Computed values

crystal	system	method	remark	co-adsorption energy of both molecules before reaction, negative if bound [eV]	energy of reaction between isolated reactants and isolated products [eV]	energy of the separated products relative to the separated reactants, at the best site found [eV]	ΔE_rxn from the separated reactants to the adsorbed products, prior to desorption [eV]	energy required to desorb both gaseous products [eV]
alpha-cristobalite SiO2 (101) surface, single silanol coverage 4.9 /nm²	reaction O-SiPh(OMe)2* + H2O + H2O → O-SiPh(OH)(OMe)* + MeOH + H2O (co-reactant's ligand exchange; following O-H* + SiPh(OMe)3 → O-SiPh(OMe)2* + MeOH; the grafted Si is bonded to one O of the surface), periodic surface cell, 1.63 nm²	r²SCAN+rVV10	not checked against measurements	-1.38	0.05	-0.05	-1.12	1.16